Calculated properties

r2SCAN+rVV10 predicts that cubic CdS(110) with a β-Ta<sub>2</sub>N(11-2-1) overlayer has a shortest distance across of 2.49 Å and an interface dipole of -0.205 eV.